Simulation summary

| Formula | Case | Method | Remark | Log10 of the backward rate constant in s⁻¹ (300 °C, per site at unit coverages) |
|---|---|---|---|---|
| CNH₂* → NH₂* + C* on Si/Ti-terminated Ti₅Si₃(0001) | - | harmonic transition-state theory on rev-vdW-DF2 | this method missed its lab check on barriers; the program warned about an electronic state; an adsorbed atom has sunk below the surface; a lower path, on which other bonds change too, may exist | -25.5 |
| reaction Si3H8* → SiH3SiH2* + SiH3* on Si-terminated PtSi(011) (axes b < a < c) precovered with 15.8 Si per nm² | surface cell area 1.58 nm² | harmonic transition-state theory on r2SCAN+rVV10//rev-vdW-DF2 | the same calculation in rev-vdW-DF2 missed its lab check on clean surfaces' barriers; the surface itself rearranges; the layer rearranges into a lower form than its reference; the search may have missed a lower arrangement of the layer | -9.6 |
| step Zn(N,N'-dimethylacetamidinate)(C₂H₅)* → Zn(C₂H₅)* + N,N'-dimethylacetamidinate* on Co(0001) | Me-amd: N,N'-dimethylacetamidinate | harmonic transition-state theory on r2SCAN+rVV10//rev-vdW-DF2 | the same calculation in rev-vdW-DF2 missed its lab check on barriers; no saddle, as the path falls straight to the products; a reactant or product has no intact minimum | 5.9 |
| dissociation of adsorbed SiH₂F₂ into adsorbed SiH₂F and F on Pt(111) | - | harmonic transition-state theory on optB88-vdW//rev-vdW-DF2 | the same calculation in rev-vdW-DF2 missed its lab check on barriers; it probably has a faster way to split; only an estimate, as no saddle converged; a reactant or product has no intact minimum | 13.1 |
| reaction SiH₂Cl₂* → SiHCl₂* + H* on Si-terminated IrSi(011) (axes b < a < c) precovered with 5.1 F per nm² | surface cell area 1.57 nm² | harmonic transition-state theory on optB88-vdW//rev-vdW-DF2 | the same calculation in rev-vdW-DF2 missed its lab check on clean surfaces' barriers | 1.9 |
| dissociation of adsorbed Si₂H₆ into adsorbed SiH₃SiH₂ and H on Si-precovered Mo(321) (5.4 Si atoms per nm²) | surface cell area 1.11 nm² | harmonic transition-state theory on rev-vdW-DF2 | this method missed its lab check on clean surfaces' barriers; a bond is so stretched that an adsorbate may be little more than its pieces | 5.3 |
| the reaction SiH2F* → SiHF* + H* on Ni/Si-terminated NiSi(010) (axes b < a < c) | - | harmonic transition-state theory on RPBE//rev-vdW-DF2 | the saddle has no imaginary mode on a rigid slab; the barrier may be too low, as DFT didn't follow the whole path | 6.7 |
| Langmuir–Hinshelwood step Ni(tmeda)Cl₂* + Al(CH₃)₃* → Ni(tmeda)Cl* + Al(CH₃)₃Cl* on Al-terminated NiAl(100) | tmeda: tetramethylethylenediamine | harmonic transition-state theory on r2SCAN+rVV10//rev-vdW-DF2 | the same calculation in rev-vdW-DF2 missed its lab check on barriers; a bond is so stretched that an adsorbate may be little more than its pieces; the barrier may be far too high, as the path may not begin at the reactant's lowest pose; only an estimate, as no saddle converged | 10.1 |